Computed values

We ran r2SCAN on vacancy-mediated migration of Mn in AlOs (Pm-3m) (on the Os sublattice, in a pair with one Os vacancy) and found that its Q<sub>B</sub>(Mn, TS) from Bader charge analysis is 0.19 e, its magnetic moment of Mn at the transition state is 3.38 μB, its saddle-point relaxation volume is 3.7 Å³, its d<sub>min</sub>(Mn-Al) at the TS is 2.64 Å and its d<sub>min</sub>(Mn-Os) at the TS is 2.86 Å.
When an O atom (in C5H12CuNO; bonded to C and Cu; accepting an H bond from O) of the adsorbed product of the step O-H* + Cu(dmap)2 → O-Cu(dmap)* + Hdmap (dmap = 1-dimethylamino-2-propoxo) on (101)-oriented α-cristobalite SiO<sub>2</sub> with a single-silanol surface concentration of 4.9 × 10¹⁴ cm⁻² (surface coverage 0.61 nm⁻²) is calculated with r2SCAN+rVV10 (remark: the product may have lower forms), the interatomic distance between bonded O and C atoms is 1.41 Å, the interatomic distance between bonded O and Cu atoms is 1.87 Å, the H-bond distance as acceptor, measured to the H on the donor O is 1.57 Å and the height h above the top non-H atom of the adsorbate-free slab is 1.4 Å.
We ran ωB97X-D3(BJ) on the homogeneous gas reaction in which IrCl(CO)<sub>3</sub> oxidatively adds CH<sub>3</sub>OH to afford IrH(CH<sub>3</sub>O)Cl(CO)<sub>3</sub> and found that its singlet TS entropy relative to isolated reactants (T = 298 K, p = 1 bar) is -153.9 J/(mol K) and its ZPE correction to the singlet barrier height measured from the isolated reactants is -8.9 kJ/mol.
When one impact of a neutral 50 eV Ar atom on reconstructed bare β-Si<sub>3</sub>N<sub>4</sub>(0001) (θ = 75°, impact parameters 1.55 Å to N at 0.5 Å below the top and 1.64 Å to Si at 0.9 Å below the top, T = 0 K, depth z positive into the slab from the highest host atom, z < 0 above it) is calculated with r2SCAN molecular dynamics (remark: one trajectory, not a mean), the distance of the incident particle from the nearest target atom 0.8 fs into the simulation is 3.57 Å, the distance of the incident particle from the nearest target atom 5 fs into the simulation is 3.44 Å, the distance of the incident particle from the nearest target atom 9.2 fs into the simulation is 3.39 Å, the distance of the incident particle from the nearest target atom 13.4 fs into the simulation is 3.34 Å, the distance of the incident particle from the nearest target atom 17.6 fs into the simulation is 3.42 Å and the distance of the incident particle from the nearest target atom 21.7 fs into the simulation is 3.35 Å.
When Vac<sub>Y</sub>-mediated Zr<sub>Y</sub> diffusion in C-type yttrium oxide (path: the lowest for long-range travel, charge -2) is calculated with PBEsol (remark: a rival form or path lies close; not checked against measurements), the lowest eigenvalue of the saddle-point elastic dipole tensor relative to the orientation-averaged ground state (positive for lattice expansion) is -5.2 eV, the ΔP<sub>2</sub> (ΔP<sub>1</sub> ≤ ΔP<sub>2</sub> ≤ ΔP<sub>3</sub>), principal values of the saddle-point elastic dipole minus the orientation-averaged ground-state dipole, positive = expansive is 4.9 eV and the maximum eigenvalue of the elastic dipole difference P<sub>saddle</sub> − ⟨P<sub>gs</sub>⟩, with ⟨ ⟩ the average over orientations (positive = expansive) is 14.9 eV.
We ran r2SCAN+rVV10 on a free-standing (-111) slab of monoclinic (P21/c) HfO<sub>2</sub> with 3 cation layers (adsorbate density 4 H<sub>2</sub>O/44 Å² on each face) (remark: not checked against measurements) and found that its ECoN in cation layer 1 from the surface (mean of both sides) is 6.7 and its ECoN in cation layer 2 from the surface (mean of both sides) is 6.8.
When the half-cell reaction [Cu(C<sub>6</sub>H<sub>12</sub>NO<sub>4</sub>)(H<sub>2</sub>O)<sub>2</sub>]⁺(aq) + e⁻ ⇌ [Cu(C<sub>6</sub>H<sub>12</sub>NO<sub>4</sub>)(H<sub>2</sub>O)](aq) + H<sub>2</sub>O in water (ligand, in any protonation state: bicinate) is calculated with LC-ωPBE-D3(BJ)/SMD//B3LYP-D4 with no outer waters and a literature proton hydration energy (remark: the same calculation in ωB97M-V/SMD missed its lab check; the method's mean absolute error on like measurements is 0.44 V), the standard reduction potential vs. SHE is 0.02 V.
When the reaction Mo(C6H6)2(g) + 2 SiH4(g) → MoSi2(s) + C6H6(g) + 3 C2H2(g) + 4 H2(g) is calculated with CCSD(T) with measured sublimation enthalpies and rev-vdW-DF2's formation energy of the solid, the ΔH_298K for the reaction is 2.62 eV.